Calculated properties

At the r2SCAN+rVV10 level, the (110) surface of Tl2MgSnTe4 (I-42m) shows an IP of 4.64 eV.